{"formula": "non-crystalline SiO2 with 4.1 F atoms per square nanometre", "case": "ligand transfer F* + Zn(CH3)2 → CH3* + ZnF(CH3), which hands CH3 to a top Si atom (originally bonded to 3 O and 1 F), 1.45 nm^2 surface supercell", "xc": "RPBE//r2SCAN+rVV10", "remark": "not checked against measurements; one patch of a glass that a learned potential made; the surface is metastable, as it has a lower form", "adsorption energy before reaction (negative if bound) [eV]": 0.33, "reaction energy (from the separated reactants to the separated products) [eV]": 0.22, "reaction energy (from the separated reactants to the adsorbed products, before desorption) [eV]": 0.32, "desorption energy of the gaseous product [eV]": -0.10}
{"formula": "N1 Zr1", "sg": "Fm-3m", "case": "isotropic in-plane tensile strain, (111) orientation, out-of-plane lattice spacing optimized", "xc": "r2SCAN meta-GGA", "remark": "not checked against measurements; in r2SCAN an instability sets in before the peak", "ideal biaxial strength (first peak of the true stress) [GPa]": 46.8, "engineering biaxial strain at the peak stress [%]": 17.2, "ratio of the ideal strength to the biaxial modulus": 0.101}
{"formula": "GaAs(110) with adsorbed OH (one per top Ga) and H (one per top As)", "case": "reaction O-H* + ZnEt2 → O-ZnEt* + C2H6 (first ligand exchange), periodic surface cell, 1.35 nm²", "xc": "transition-state theory on rev-vdW-DF2//r2SCAN+rVV10", "remark": "r2SCAN+rVV10 missed its lab check on barriers", "log10 of the rate of crossing the barrier in s⁻¹ (from the gas at 1 Torr, per free site, 100 °C)": -2.1, "log10 of the rate of crossing the barrier in s⁻¹ (from the gas at 1 Torr, per free site, 200 °C)": -1.8, "log10 of the rate of crossing the barrier in s⁻¹ (from the gas at 1 Torr, per free site, 300 °C)": -1.6, "log10 of the rate of crossing the barrier in s⁻¹ (from the gas at 1 Torr, per free site, 400 °C)": -1.5, "log10 of the rate constant of crossing the barrier in s⁻¹ (from the adsorbed state, 100 °C)": 2.9, "log10 of the rate constant of crossing the barrier in s⁻¹ (from the adsorbed state, 200 °C)": 4.8}
{"formula": "organosilicate glass (SiCOH) with one methyl group to each Si (modelled as Si22C22O33H66)", "case": "reaction Si-CH3 + HBr → Si-Br + CH4 of one molecule with one Si-CH3 bond, at one 1.84 Å bond picked as typical, with the attacked Si bonded to 3 O and 1 C, and the leaving C to 3 H and 1 Si at angles of 109°, 112° and 112° to the bond", "xc": "PBE0-D3(BJ) on r2SCAN+rVV10 geometries", "remark": "the glass is a bond-switching model", "calculated gap of the cell at Γ (before the molecule comes) [eV]": 7.60, "calculated gap of the cell at Γ (with the molecule beside it, before it reacts) [eV]": 7.72, "calculated gap of the cell at Γ (at the transition state) [eV]": 5.53, "calculated gap of the cell at Γ (in the product) [eV]": 7.63}
{"formula": "Mo", "sg": "Im-3m", "case": "(100) cleavage through a layer of substitutional Fe on Mo sites, Fe coverage 2.52 atoms nm⁻² or 1 per 4 primitive 1×1 cells, no net cell charge, cleavage through a 1.58 Å interlayer gap", "xc": "RPBE on rescaled r2SCAN geometries", "remark": "the same calculation in r2SCAN missed its lab check; may be of another magnetic state; not fully relaxed", "change in the relaxed work of separation per Fe atom (its segregation energy from the crystal to the new surface, negative if it embrittles) [eV]": -0.92, "relative change in the relaxed work of separation (from the pure crystal's) [%]": -6.1}
{"formula": "bare (111)-oriented aluminum surface", "case": "ordered monolayer of the phosphonic acid C7H9O3P (R-PO(OH)2 → RPO3H* + ½ H2, R = benzyl), molecular coverage 3.63 nm⁻², 1 per periodic cell", "xc": "BEEF-vdW on rev-vdW-DF2 geometries", "remark": "this kind of calculation missed its lab check; such changes were mostly too negative; a thicker slab binds a little more weakly", "change in work function on coating [eV]": -1.42}
{"formula": "fcc Cu with Ta at its Σ7 (111) twist grain boundary", "case": "sitting substitutionally on Cu positions, solute excess counted as 2.58 solute atoms per nm²", "xc": "r2SCAN + Landauer transport", "remark": "this method missed its lab check on pure metals' clean boundaries; the solute changed the boundary's structure; may not be converged", "specific resistance added to the clean boundary's [fΩ m²]": 0.354, "specific resistance [fΩ m²]": 0.458, "mean electron reflection probability [%]": 33.8, "Landauer conductance per area [×10¹⁵ S/m²]": 0.7381}
{"formula": "second intermediate in the aqueous cleavage of the Si-O bond of Si(OSiH3)(OH)2-OH (a cluster model of SiO2) by two HF", "case": "3 further explicit waters, etchant at 1 mol/L, its parts already together, associative path; at this point: adduct", "xc": "B3LYP-D4/C-PCM", "Si-O distance (bond to the leaving group) [Å]": 1.677, "Si-F distance (new bond) [Å]": 1.710, "angle between the new bond and the bond to the leaving group [degrees]": 92}
{"formula": "diamond(100)-(2×1), with one H on each dimer atom, after replacing 1.0 H per nm² by Cl", "case": "1.01 nm^2 surface supercell", "xc": "r2SCAN+rVV10", "number of broken back bonds in the cell": 0}
{"formula": "luzonite Ga3AlAs4", "sg": "P-43m", "case": "interstitial Ta, an ordered alloy", "xc": "HSE06 hybrid DFT", "remark": "a lower state may be missing; this method missed its lab check", "highest stable charge [e]": 2, "lowest stable charge [e]": 0.00}
{"formula": "Ga on Si's site near the interface of amorphous SiO2 on amorphous InGaZnO4", "case": "1.3 Å into the amorphous SiO2 from interface 1, at a site bonded to 4 O", "xc": "HISS", "remark": "one site in one model; shallow levels aren't counted", "stable charge with the Fermi level at the VBM of amorphous InGaZnO4 [e]": 1, "stable charge with the Fermi level at the CBM of amorphous InGaZnO4 [e]": -1}
{"formula": "Si2 Ti1", "sg": "Fddd", "case": "freestanding 1.24-nm-thick (111)-oriented thin film, axes labelled so that a is shortest and c longest, 20-layer slab, both surfaces Si-terminated, cut plane 0.28 Å above the next Si layer, 4.4 Cl atoms/nm² in an ordered overlayer on the upper surface, T = 300 K, transport along [1-10], atomic-sphere projection", "xc": "r2SCAN meta-GGA", "share of the ballistic conductance (layer 6 from the top, Si) [%]": 1.3, "share of the ballistic conductance (layer 7 from the top, Si) [%]": 1.2, "share of the ballistic conductance (layer 8 from the top, Si) [%]": 1.2, "share of the ballistic conductance (layer 9 from the top, Si) [%]": 1.1, "share of the ballistic conductance (layer 10 from the top, Ti) [%]": 10.5, "share of the ballistic conductance (layer 11 from the top, Ti) [%]": 11.0}
{"formula": "C1 W1", "sg": "P-6m2", "case": "vanadium diffusion via vacancies, substituting for W, as a complex with a vacant W site", "xc": "PBEsol on r2SCAN geometries", "remark": "not checked against measurements; activation energies built on it missed their lab check", "migration barrier (within the (001) plane) [eV]": 3.80, "upper bound on the migration barrier (in all three dimensions) [eV]": 4.24, "top of the highest hop in which the guest moves (above the lowest guest-vacancy pair) [eV]": 2.89}
{"formula": "clean β-Si3N4(0001) surface", "case": "C atom (bonded to 3 H and C; C-C 1.54 Å; one of 3 alike) of intact adsorbed W(NtBu)2(NMe2)2, θ = 0.67 nm⁻²", "xc": "PBEsol ΔSCF on r2SCAN+rVV10 geometries", "remark": "its lab check passed, but had no case like this; the surface is metastable, as it has a lower form; partly dissociated, with a bond stretched by over 18%", "core-level C 1s binding energy (from the vacuum level of the adsorbate-free surface, calibrated to one measured line) [eV]": 290.99}
{"formula": "hcp Ru Σ13 (31-40)[0001] symmetric tilt grain boundary containing Mn", "case": "Ru substitutional site, 0.7 Å off the boundary plane, 1 solute/0.83 nm²", "xc": "r2SCAN meta-GGA", "remark": "this method missed its lab check", "segregation energy from a substitutional site in bulk Ru (negative if bound) [eV]": -0.30}
{"formula": "second reaction intermediate for cleaving the Si–N bond of SiF3–N(SiH3)2 (a cluster representing silicon nitride) with F⁻ in water", "case": "4 further explicit waters, etchant at 1 mol/L, associative path; at this point: adduct", "xc": "ωB97M-V/SMD//B3LYP-D4", "Si-N Wiberg bond order (bond to the leaving group)": 0.59, "intrinsic atomic orbital charge on the central Si [e]": 1.93, "intrinsic atomic orbital charge on the leaving N [e]": -1.33, "Si-O Wiberg bond order (new bond)": 0.39}
{"formula": "amorphous ternary oxide containing indium and gallium in a mole ratio of 1 to 1", "case": "O atom (bonded to 2 In and 1 Ga; 2.77 Å from the defect) at an O vacancy with one H 2.1 Å away (charge -1; as H on metal; the missing O was bonded to 1 In and 2 Ga; the metals nearest to the vacant site are Ga at 1.4 Å, In at 1.7 Å, Ga at 2.5 Å, Ga at 3.4 Å and Ga at 3.4 Å)", "xc": "LAK on r2SCAN geometries", "remark": "such values missed their lab check; a learned potential made the glass; the structure isn't a minimum in HSE06; metals trap two of the electrons, and in HSE06 such forms are almost never as stable as charge +1", "quadrupole coupling C_Q of ¹⁷O [MHz]": 5.94}
{"formula": "clean anatase TiO2(101) surface", "case": "ordered monolayer of the carboxylic acid C8H8O2 (R-COOH → RCOO* + H*, R = benzyl, H* on a surface anion), molecular coverage 3.45 nm⁻², 2 per periodic cell", "xc": "optB88-vdW on rev-vdW-DF2 geometries", "remark": "this kind of calculation missed its lab check; such changes were mostly too negative", "change in work function on coating (the step in the vacuum level, with no band bending) [eV]": -1.15}
{"formula": "bare (111)-oriented rhodium surface", "case": "O atom (in OH; bonded to H, and to 3 Rh of the surface) of the adsorbed product of the step H2O → OH* + H* (H2O dissociates at a bond to H), θ = 1.01 nm⁻²", "xc": "RPBE ΔSCF on r2SCAN+rVV10 geometries", "remark": "not checked against measurements; the product may have lower forms", "core-level O 1s binding-energy shift (relative to O bonded to 2 H in gaseous H2O, after adding the adsorbate-free surface's work function) [eV]": -3.69}
{"formula": "Ge", "sg": "Fd-3m", "case": "germanium interstitial at the 90° Shockley partial, Burgers vector 1/6⟨112⟩, line along ⟨110⟩, glide plane (111), core structure: glide set, with the single-period reconstruction, one defect per 16.1 Å of line", "xc": "r2SCAN meta-GGA", "remark": "this method missed its lab check in Si; may include the metastable core's own relaxation", "binding energy to the dislocation (positive if they attract, charge 0) [eV]": 2.31}
{"formula": "gas-phase addition reaction of MoOCl3 with Si2H6 giving Mo(SiH3O)(SiH3)Cl3", "xc": "CCSD(T)//ωB97X-D3(BJ)", "remark": "not checked against measurements", "reaction enthalpy at 298 K [kJ/mol]": -47.1}
{"formula": "HfF4···H2O2 precursor complex on the gas-phase protolysis pathway to Hf(OOH)F3 + HF", "case": "calculated as a singlet", "xc": "ωB97X-D3(BJ)", "H-F distance (bond that the reaction forms) [Å]": 1.88, "H-F Mayer bond order (bond that the reaction forms)": 0.05}
{"formula": "N1 V2", "sg": "P-31m", "case": "tin diffusion via vacancies, at a V lattice site with a paired V vacancy, rich limits bounded by the pure elements or by spontaneously forming vacancies, no competing compounds included", "xc": "r2SCAN meta-GGA", "remark": "this method missed its lab check; diffusion in real samples may be far faster", "activation energy of diffusion with equilibrium vacancies (V-rich) [eV]": 4.94, "activation energy of diffusion with equilibrium vacancies (N-rich) [eV]": 3.30}
{"formula": "Si dangling bond (backed by two Si and one Ge) with added OH near the interface of HfO2/SiO2 on Si0.5Ge0.5(001) strained to Si", "case": "depth 0.6 Å in Si0.5Ge0.5 from interface 1, upper Si0.5Ge0.5(001)/SiO2 interface", "xc": "HSE06 hybrid DFT", "remark": "one site in one model; the site was built around H, so may be tight; a lower structure may be missing; its depth differs with its charge; not checked against measurements", "passivation reaction energy (negative if exothermic) exchanging atoms with O2 molecules and H2 molecules (Fermi level at mid-gap of Si0.5Ge0.5) [eV]": -4.20, "passivation reaction energy (negative if exothermic) from H2O, releasing 1/2 H2 (Fermi level at mid-gap of Si0.5Ge0.5) [eV]": -1.59}